monoclinic FeCo4PdPt5Cu [Pm] was studied in HSE06 hybrid DFT (remark: doubtful: the cell isn't fully relaxed), where its formation enthalpy equals -0.5 eV per atom. Within r2SCAN+D3(BJ), orthorhombic Ta4TiNb4 [Fmmm] is found to have a formation enthalpy of 0.0 eV per atom. Within PET-MAD-S 1.6+D3(BJ) (machine-learned potential), monoclinic ZrS3 [P2_1/m] is found to have a volume per atom of 21 Å^3/atom. tetragonal SrRhCoSi2 [I-4m2] was studied in r2SCAN meta-GGA, where its lattice parameter along the a axis equals 4.022 Å, its c lattice constant equals 10.67 Å, its mass density equals 5.881 g/cm3, its mean nearest-neighbour distance equals 2.502 Å and its minimum nearest-neighbour distance equals 2.324 Å. W substituting for Pt in NiAs-type PtSn [P63/mmc] (1 in 16) was studied in r2SCAN+SOC (remark: doubtful), where its substitution energy equals 3.3 eV. Yttrium incorporated on the tungsten sublattice (6-fold site) in triclinic La2W2O9 [P-1] (substituted fraction x = 1/4) was studied in HSE06 hybrid DFT, where its lattice parameter along the a axis equals 6.841 Å, its unit-cell edge length b equals 7.550 Å, its c lattice constant equals 7.445 Å, its avg. dopant–NN distance (6 neighbors) equals 2.250 Å and its relative change in volume per atom equals 0.657 %. Gadolinium incorporated on the vanadium sublattice in orthorhombic CaV2O5 [Pmmn] (substituted fraction x = 1/8) was studied in DFT (PBEsol) (remark: doubtful), where its total spin moment ms of the cell equals 5.552 Bohr magnetons and its largest on-site spin moment equals 6.669 Bohr magnetons. Within rev-vdW-DF2, monoclinic Y2CBr2 [C2/m] is found to have a volume per atom of 23 Å^3/atom. Within r2SCAN+rVV10, triclinic Hf3Zr3CN3 [P1] is found to have a density of states N(E) averaged over approximately EF ± 0.4 eV of 0.501 states/eV per atom. Chlorine incorporated on the oxygen sublattice (site 3 of 3) in hexagonal Ca3SiO5 [P6_3mc] (substituted fraction x = 1/20) was studied in HSE06 hybrid DFT, where its substitution energy equals 5.2 eV. Within PBEsol+D3, MgCdZn4S6 [Cm] is found to have a harmonic mean of the directional hole effective masses of 0.464 m_0. Selenium incorporated on the nitrogen sublattice in hexagonal Hf4ZnN2S [P-6m2] (substituted fraction x = 1/8) was studied in HSE06 hybrid DFT (remark: doubtful: it includes the strain energy of another functional's geometry), where its substitution energy equals 3.9 eV. Within GAM, a trigonal Hf2Ni4ZnAl(10-10) slab [P-3m1] (10.5 Å thick) (remark: doubtful: it includes the strain energy of another functional's geometry) is found to have a surface energy per unit area of 2.5 J/m^2. Within DFT-LDA, orthorhombic Al2SSe2 [Imm2] is found to have a theoretical widest band gap in the vicinity of the Fermi level of 2.128 eV and a theoretical HOMO-LUMO energy gap ΔEHL of 2.128 eV. A (001)-cut slab of LaPtGa2 (thickness t ≈ 9 Å (ordered-cell indices)) was studied in optB88-vdW, where its density of states N(E) averaged over approximately EF ± 0.2 eV equals 0.961 states/eV per atom. A neutral oxygen interstitial in trigonal In7AlN8 [P3m1] (relative to the pure elements, supercell of 48 atoms) was studied in SCAN (remark: doubtful: it includes the strain energy of another functional's geometry), where its formation energy E_f equals -1.3 eV. A sheet of CaMgSbI [R-3m] (2 layers) was studied in HSE06+D3, where its theoretical minimum direct band gap equals 2.733 eV and its harmonic mean of the directional hole effective masses equals 0.299 m_0. Neutral antisite silicon on the nickel sublattice in rhombohedral CoNi3Si4 [R3] (32-site supercell) was studied in HSE06 hybrid DFT, where its density of states N(E) averaged over approximately EF ± 0.4 eV equals 0.265 states/eV per atom. The (10-10) surface of Mg3RhAg2 [P-3m1] (11.8 Å film) was studied in HSE06 hybrid DFT, where its vacuum work function equals 3.7 eV. Within MVS, neutral interstitial phosphorus in tetragonal Al8NP7 [P-4m2] (64-site supercell) is found to have a theoretical widest band gap in the vicinity of the Fermi level of 1.325 eV and a theoretical HOMO-LUMO energy gap ΔEHL of 0.000 eV. The (100) surface of ZrTiGe2O8 [Cmm2] (9.6 Å film) was studied in HISS, where its EA equals 5.5 eV. Within HSE06 hybrid DFT, a rhombohedral InAl4AsSb4(11-20) slab [R3m] (6.5 Å thick) is found to have a theoretical band gap of 0.7 eV. Within vdW-DF, a tetragonal Ir3Rh2(110) slab [I4/mmm] (5.7 Å thick) is found to have a vacuum work function of 5.0 eV. InCrBF6 [P1] was studied in DFT (PBEsol), where its largest on-site spin moment equals 3.362 Bohr magnetons and its median ħω of optical transitions equals 6.114 eV. monoclinic TeSe3O8 [Pm] was studied in HSE06+D3, where its volume per atom equals 15 Å^3/atom. Within r2SCAN meta-GGA, a neutral selenium-site vacancy (site 2 of 4) in monoclinic Zn2SSe [Cm] (relative to the pure elements, supercell of 32 atoms) is found to have a formation energy E_f of 3.9 eV. orthorhombic Ge2SeTe [Pmc2_1] was studied in MS1, where its theoretical minimum direct band gap equals 0.828 eV. LaYCu4O8 [I-4] was studied in r2SCAN meta-GGA, where its volume per atom equals 11 Å^3/atom. Within HSE06 hybrid DFT, a tetragonal ScRh2Si(100) slab [I4/mmm] (6.2 Å thick) is found to have a theoretical band gap of 0.0 eV. Within r2SCAN meta-GGA, cesium incorporated on the barium sublattice in orthorhombic Ba2LaPd4Sn3 [C222] (substituted fraction x = 1/6) is found to have a density of states N(E) averaged over approximately EF ± 0.4 eV of 0.574 states/eV per atom. A neutral carbon-site vacancy (next to 3 Mo and 3 W) in hexagonal W3MoC4 [P-6m2] (32-site supercell) was studied in r2SCAN meta-GGA, where its density of states N(E) averaged over approximately EF ± 0.4 eV equals 0.218 states/eV per atom. a tetragonal CdSe(100) slab [P4_2/mnm] (11.1 Å thick) was studied in DFT (PBEsol), where its theoretical minimum direct band gap equals 1.186 eV. As measured, bulk CdSe (α, P63mc) has a band gap of 1.74 eV (298 K).